Calculated properties

- ZrNb2N3 (P-3m1), on the lattice of TiNb2N3: GGA-PBEsol density of states within about 0.2 eV of the Fermi level 0.381 states/eV per atom
- ordered Mg₀.₂₅Zn₀.₇₅S (P3m1, trigonal), +3% biaxial strain in (0001), no Poisson relaxation: GGA-PBEsol mean distance to the nearest neighbour 2.369 Å, shortest distance from S to its first shell of neighbours 2.348 Å, longest distance from S to its first shell of neighbours 2.492 Å
- CuAu-I ordered In₀.₅Ga₀.₅As (P4̄m2, tetragonal), under biaxial strain of -0.75% in the (001) plane: GGA-PBEsol volume 25.2 Å³ per atom
- ordered Hg₃P₀.₅As₀.₅ (P6̄m2, hexagonal), under an applied pressure of 0.5 GPa: PBE+D3(BJ) density of states within about 0.2 eV of the Fermi level 0.467 states/eV per atom
- ordered PbS₀.₄Se₀.₄Te₀.₂ (R3̄m, rhombohedral): GGA-PBEsol density 8.163 g/cm³, mean distance to the nearest neighbour 3.020 Å, lattice constant a 4.304 Å, lattice constant c 52.70 Å, mean distance from the Pb site to its 6 nearest neighbours 3.045 Å
- Ti₆TaZrSi₈ (Pmm2, orthorhombic): GGA-PBE volume 15.3 Å³ per atom
- Mg₂Ag₂CS (P4mm, tetragonal), cell parameters taken from Na₂Mg₂CS: GGA-PBEsol mean distance to the nearest neighbour 2.237 Å, mean distance from the Ag site to its first shell of neighbours 3.017 Å
- WTaS₄ (P6̄m2, hexagonal): rev-vdW-DF2 density of states within about 0.2 eV of the Fermi level 0.393 states/eV per atom
- WO₂F₂ (Pmc2₁, orthorhombic), +2% biaxial strain in (100), no Poisson relaxation: rev-vdW-DF2 energy relative to the unstrained cell 6.514 meV/atom, mean in-plane stress, positive in tension 2.850 GPa
- Fe9CoPd2 (P4/mmm): AM05 (remark: doubtful: it includes the strain energy of another functional's geometry) formation energy 0.06 eV per atom
- YLiTe₂ (R3m, rhombohedral): PET-OMat-S (machine-learned potential) shear modulus (Hill average) 4.15 GPa, Young's modulus (Hill average) 11.59 GPa, elastic constant C11 32.39 GPa, elastic constant C12 19.97 GPa, elastic constant C13 13.17 GPa, elastic constant C33 21.13 GPa
- MgCdSn2Se4 (Cmmm), +1.6% uniaxial strain along [001]: GGA-PBEsol density of states within about 0.2 eV of the Fermi level 0.152 states/eV per atom